Sc3RuGa2Al3 (P-62m), (10-10) surface, 22.9 Å film by hybrid DFT (HSE06) (remark: doubtful: it includes the strain energy of another functional's geometry) => specific surface energy 1.67 J/m^2